Computed values

compound, symmetry, case, functional, average outward movement of the atoms coordinating the defect site [Å], maximum displacement of a host atom from its unrelaxed position [Å]
hexagonal hafnium(IV) sulfide, P6_3mc, "neutral S vacancy (V_S) (site 1 of 2), 24-atom supercell", PBE+D3(BJ), 0.061, 0.061
monoclinic Au5CuSn6, C2/m, "neutral Sn vacancy (V_Sn) (next to 4 Au and 2 Cu), 36-atom supercell", GGA-PBEsol, 0.030, 0.130